Compound; Space group; System; Theory; Remark; Result
perovskite-type SrTiO₃ co-doped on the Sr sublattice with 1 Bi and 1 Na per 4 formula units; -; Pm-symmetry configuration, lowest in energy of those found, stress σ = 0, pseudocubic directions with c ≥ b ≥ a; GGA-PBEsol; "not checked against measurements; omits the quantum motion that keeps real SrTiO3 non-polar; includes local shifts around the defects"; "average polar displacement of Ti along a 0.025 angstrom; average Ti polar off-centering along b 0.000 angstrom; average c-axis polar displacement of titanium atoms 0.201 angstrom"
NiAl(110) with 1.1 fluorine atoms per square nanometre on the terrace; -; etch step *NiF + *F → NiF2(g) (the Ni is an adatom, and takes F from the terrace), surface area of 0.92 nm² per cell; r2SCAN+rVV10; "not checked against measurements; the saddle may be that of another motion"; "ΔE‡ 0.01 eV; reverse reaction barrier with the products still adsorbed 0.11 eV"
Mo₃Al; Pm3̄n; interstitial F, another low-energy site, F with 1 Al and 3 Mo neighbors, 1.47 Å from the nearest ideal Al lattice position; r²SCAN; -; "minimum F-Al distance 1.77 angstrom; minimum F-Mo distance 2.12 angstrom"
Si₂H₆(ads) → SiH₃SiH₂(ads) + H(ads) on Si-terminated RhSi(011) (MnP type, axes b < a < c); -; -; harmonic transition-state theory on rev-vdW-DF2; "this method missed its lab check on barriers; no saddle, as the path falls straight to the products"; "log10 of the forward rate coefficient in s⁻¹ at 200 °C 12.5; log10 of the forward rate coefficient in s⁻¹ at 300 °C 12.6; log10 of the forward rate coefficient in s⁻¹ at 400 °C 12.7; reactive sticking coefficient at 300 °C (log10) 0.0"
dissociative electron ionisation of an isolated PH molecule into P⁺, neutral H and 2 outgoing electrons; -; -; ωB97M-V//ωB97X-D3(BJ); not checked against measurements; minimum energy thermochemically required for the reaction at 0 K 13.35 eV
amorphous-phase InGaZnO₄; -; "O atom (bonded to 1 In and 3 Zn; 2.98 Å from the defect) at an O vacancy (charge +2; the missing O was bonded to 1 Ga and 2 Zn; nearest metals Zn at 2.0 Å, Zn at 2.0 Å, Ga at 2.6 Å, Ga at 2.9 Å and In at 3.7 Å)"; r²SCAN; "not checked against measurements; a learned potential made the glass; includes a lasting rearrangement of the glass; without the cell's charged background, about 0.2 eV higher per unit of positive charge; with the core hole its sign may differ"; "O 1s binding energy shift without final-state effects, relative to the O average in the defect-free film 0.34 eV; initial-state O 1s core-level binding energy shift relative to the same atom in the defect-free structure 0.24 eV"
an adatom of O on free-standing monolayer 1T-SnS2; -; -; rev-vdW-DF2; -; charge state with the lowest formation energy at midgap EF 0.00 e
Si; Fd3̄m; ordered alloy with tin at a site fraction x = 1/32 on the silicon sublattice, I4̄3m Si₃₁Sn cell, zero net charge, (111)[112̄] shear deformation with all other strains free to relax; r²SCAN; -; "E_strain at shear strain γ = 1.4% 0.7 meV atom⁻¹; E_strain at shear strain γ = 3.5% 4.5 meV atom⁻¹; E_strain at shear strain γ = 7% 17.3 meV atom⁻¹; E_strain at shear strain γ = 10.5% 37.6 meV atom⁻¹; E_strain at shear strain γ = 14% 63.9 meV atom⁻¹; E_strain at shear strain γ = 17.5% 95.1 meV atom⁻¹"
Zr₉Pt₁₁; I4/m; r²SCAN geometry; HSE06 + Boltzmann transport with a constant mean free path; "the same calculation in r2SCAN missed its lab check; the mean Hall coefficient's sign depends on the scattering that is assumed"; "normal Hall coefficient at 295 K (low field along a, negative for n-type conduction) 0.654 ×10⁻¹⁰ m³/C; ordinary Hall coefficient R0 in the low-field limit (T = 295 K, H ∥ c, negative for electrons) 7.65 ×10⁻¹⁰ m³/C; directional mean of the ordinary Hall coefficient for ωcτ ≪ 1 at 295 K (RH < 0 for electrons) 2.98 ×10⁻¹⁰ m³/C"
Al; Fm3̄m; constant hydrostatic P = 4 GPa, tension ∥ [111], other σij relaxed, σ and ε referenced to the state under P alone; r²SCAN; past the first instability in r2SCAN; "shortest Al–Al bond length at peak stress among bonds present in the unstrained crystal 2.69 angstrom; max. Al-Al interatomic distance at max. stress (zero-strain neighbor list) 3.24 angstrom"
InAs (F-43m) with Zn on 1.56% of the In sites (2.8×10²⁰ cm⁻³); -; periodic array of neutral dopants, at the undoped r2SCAN+rVV10 lattice, no spin-orbit coupling; r²SCAN; the same calculation in HSE06 missed its lab check; calculated dopant-induced band-gap change ΔEg between host-derived band edges -0.002 eV
the reaction Pt(CH3)* → Pt* + CH3* on Si-terminated PtSi(011) (axes b < a < c); -; -; harmonic transition-state theory on optB88-vdW//rev-vdW-DF2; "the same calculation in rev-vdW-DF2 missed its lab check on barriers; the barrier may be too low, as DFT didn't follow the whole path; an earlier saddle may be higher"; "log10 of the forward rate coefficient in s⁻¹ at 200 °C 8.4; log10 of the forward rate coefficient in s⁻¹ at 300 °C 9.0; log10 of the forward rate coefficient in s⁻¹ at 400 °C 9.4; log10 of the reverse reaction rate per site in s⁻¹ at unit coverages and 300 °C 5.2"
a free-standing (001) film of 4 cation layers cut from polar orthorhombic (Pca21) ZrO2; -; polar axis c, 1×2 cell, with 1 × (O²⁻ added on the positive face and O²⁻ taken off on the negative face) per 53 Å² cell; PBEsol on r2SCAN+rVV10 geometries; not checked against measurements; parent bulk phase energy with the monoclinic (P21/c) bulk set to zero 52.3 meV per cation
α-quartz SiO2; P3221; F on O's site next to Hf on Si's site, charge -1, atom: O with 1 Si at 1.60 Å and 1 Hf at 1.95 Å, 1.9 Å from the defect; r2SCAN ΔSCF; such values missed their lab check; "O 1s core-level shift (CLS) referenced to the ideal bulk crystal -2.09 eV; O 1s initial-state CLS vs. defect-free bulk -1.48 eV; screening contribution to the O 1s binding-energy shift with respect to the pristine crystal -0.61 eV"
Ge(001)-(2×1):H surface, apart from the reacting sites; -; reaction SnH4(g) → SnH3* + H* (dissociative adsorption) at the two atoms of one dimer (bare Ge and bare Ge), A = 2.56 nm² per surface cell; HSE06-D3(BJ)//r2SCAN+rVV10; r2SCAN+rVV10 missed its lab check on barriers; "activation energy from the adsorbed state 0.27 eV; ΔETS with reactants at infinite separation as reference -0.42 eV; reverse activation barrier Ea(rev) 1.76 eV; overall barrier height, largest energy difference between any state and a later, higher one 0.27 eV"
an adlayer of SiF on Si-terminated C54-TiSi2(111); -; 1.36 nm² cell; rev-vdW-DF2; "not checked against measurements; the surface itself rearranges; lies above a mixture of thinner and denser layers in rev-vdW-DF2"; "integral formation energy per adsorbate at 2.9 nm⁻² coverage, vs. HF(g), SiH₄(g) and H₂(g) -1.43 eV; integral formation energy per adsorbate at 10.3 nm⁻² coverage, vs. HF(g), SiH₄(g) and H₂(g) -1.35 eV"
O-site F dopant in amorphous InGaZnO (In/Ga/Zn = 10/1/1); -; at an O site originally bonded to In at 2.08 Å, Zn at 2.09 Å, In at 2.11 Å, In at 2.52 Å, Fermi level at the conduction band minimum, against ½F2 and ½O2; HSE06 (relaxed in HSE06); "a learned potential made the glass; not checked against measurements; one site in one model; may include the glass's own relaxation"; formation energy in charge state +1 -1.56 eV
the gas-phase dissociative electron attachment e⁻ + SnOI2 → SnI2⁻ + O; -; -; r2SCAN-D4//ωB97X-D3(BJ); not checked against measurements; minimum energy thermochemically required for the reaction at 0 K 0.76 eV
TiO₂ (anatase, 12 f.u.) with 2 of the Ti sites occupied by Er and 1 of the O sites vacant; -; stress-free P1 structure, lowest-energy arrangement identified, parent anatase axes, a ≤ b; r2SCAN+rVV10; "not checked against measurements; includes local shifts around the defects"; "average polar displacement of Ti along a 0.010 angstrom; average Ti polar off-centering along b 0.012 angstrom; average c-axis polar displacement of titanium atoms 0.007 angstrom"
cubic In₂O₃; -; S at the O position; HSE; "an unsure finite-size correction; the host's gap may be too narrow"; "(4+/6+) defect level above the top of the valence band 0.91 eV; (4+/6+) defect level below the bottom of the conduction band 1.70 eV"
perovskite-phase CaTiO₃ with 2 aluminum substituted for titanium and 1 oxygen vacancy for every 8 formula units; -; lowest-energy config. found, stress = 0, SG P1, pseudocubic a ≤ b ≤ c, single domain, 0 K, const. strain; GGA-PBEsol; "the same calculation in r2SCAN+rVV10 missed its lab check; a very soft mode makes the permittivity uncertain along one axis; the cell is polar, so this may be a frozen ferroelectric's response; r2SCAN+rVV10 overestimates undoped CaTiO3's permittivity"; "avg. static dielectric constant κ 123; static dielectric constant ε0 in the a direction 66.1; b-axis static dielectric constant 81.0; static permittivity εc 222"
amorphous In-Ga-Zn oxide (In:Ga:Zn = 3:1:2); -; "O atom (bonded to 4 In; to 4 In and 1 Zn without the defect; 2.82 Å from the defect) at an O vacancy holding one H (charge +1; as H on metal; the missing O was bonded to 2 In, 1 Ga and 1 Zn; nearest metals Zn at 2.0 Å, In at 2.1 Å, Ga at 2.3 Å, In at 2.5 Å and Zn at 3.2 Å)"; HSE06 on r2SCAN geometries; "such values missed their lab check; a learned potential made the glass"; NQCC C_Q for ¹⁷O -2.55 MHz
clean Mo(110) surface; -; "reaction MoOCl4 → MoOCl4* (between the inhibitors) at a full inhibitor layer of butanal (bound by butanal → C4H7O* + ½ H2; 5.9 per nm²), less one molecule per cell,, A = 1.54 nm² per cell"; r2SCAN+rVV10; "not checked against measurements; other bonds change too"; reaction energy from the separated reactants to the adsorbed products -2.78 eV
gaseous AlCl3(thf); -; name: trichloro(tetrahydrofuran)aluminium; PBE0-D3(BJ)//ωB97X-D3(BJ); "not checked against measurements; the ion is at best metastable"; vertical detachment energy of the anion (weakly bound fragments) 2.92 eV